First-principles data

monoclinic Co7Ni3 (space group C2/m) / r2SCAN meta-GGA / formation energy: 0.0 eV/atom